Calculated properties

Crystal & Symmetry & Case & Functional & Result \\
\hline
Sr2V3O9 & Cc & - & r²SCAN+U & elastic modulus c$_{46}$ -8.1 GPa \\
SnMgPb$_{2}$Cl$_{8}$ & P2/m & 119Sn Mössbauer spectrum & r²SCAN+rVV10 & Sn isomer shift relative to CaSnO$_{3}$ or SnO$_{2}$ 4.37 mm/s; quadrupole splitting (QS) at the Sn site -0.37 mm/s; tin electric field gradient (V$_{zz}$) 4.36 ×10²¹ V/m²; EFG asymmetry parameter η at the Sn site 0.29 \\
Zn$_{3}$PdNi$_{2}$Zr$_{3}$ & P-62m & - & DFT (r2SCAN) & elastic modulus c$_{11}$ 215 GPa; elastic modulus c$_{12}$ 106 GPa; elastic modulus c$_{13}$ 122 GPa; elastic modulus c$_{33}$ 163 GPa; elastic modulus c$_{44}$ 65.7 GPa \\
K$_{2}$SeI$_{2}$Br$_{4}$ & I4/m & - & r²SCAN+rVV10 & mean net atomic charge of K from Bader analysis 0.86 e; mean net atomic charge of Se from Bader analysis 0.70 e; mean net atomic charge of I from Bader analysis -0.33 e; mean net atomic charge of Br from Bader analysis -0.44 e \\
TiSc$_{5}$C$_{4}$ & C2/m & - & DFT (r2SCAN) & titanium electric field gradient (V$_{zz}$) -1.07 ×10²¹ V/m²; EFG asymmetry parameter η at the Ti site 0.51; absolute value of eQV_zz/h at the titanium nucleus 6.41 MHz; Ti NQR frequency ν$_{NQR}$ (highest line) 1.34 MHz \\
Al$_{2}$ScY$_{2}$ & P4/mbm & - & DFT (r2SCAN) & imaginary part of the dielectric constant due to interband transitions at 0.5 eV 57; imaginary part of the dielectric constant due to interband transitions at 0.75 eV 57; imaginary part of the dielectric constant due to interband transitions at 1 eV 51; imaginary part of the dielectric constant due to interband transitions at 1.25 eV 31; imaginary part of the dielectric constant due to interband transitions at 1.5 eV 17; imaginary part of the dielectric constant due to interband transitions at 2 eV 9.1 \\
Pt$_{4}$HfMgSi$_{2}$ & Amm2 & - & DFT (r2SCAN) & real part ε$_{1}$ of the complex permittivity for 633 nm light 7.7; ε$_{2}$ at 633 nm 20 \\
Zn$_{6}$CuPd & C2/m & - & DFT (r2SCAN) & ρλ figure of merit along the worst transport axis 12.3 ×10⁻¹⁶ Ω m² \\
Ga$_{6}$IrRuBa$_{2}$ & Fm-3m & - & DFT (r2SCAN) & closest Ru–Ga contact distance 2.41 Å; closest Ir–Ga contact distance 2.43 Å; closest Ba–Ga contact distance 3.42 Å \\
C$_{5}$H$_{9}$NO$_{2}$ & P2$_{1}$2$_{1}$2$_{1}$ & - & r²SCAN+rVV10 & average Bader volume per C atom 7.3 Å³; average Bader volume per H atom 5.3 Å³; average Bader volume per O atom 17.4 Å³; average Bader volume per N atom 10.6 Å³ \\
RhMg$_{2}$Ca & Cmcm & - & DFT (r2SCAN) & mean net atomic charge of Ca from Bader analysis 1.31 e; mean net atomic charge of Mg from Bader analysis 1.10 e; mean net atomic charge of Rh from Bader analysis -3.50 e \\
Ag2AuGeSe4 & I-4 & - & r²SCAN+rVV10 & Ag 4d partial density of states at the Fermi level per eV per Ag atom 0.41; Au 5d partial density of states at the Fermi level per eV per Au atom 0.83; Ge 4s partial density of states at the Fermi level per eV per Ge atom 0.014; Ge 4p partial density of states at the Fermi level per eV per Ge atom 0.051; Se 4p partial density of states at the Fermi level per eV per Se atom 1.03 \\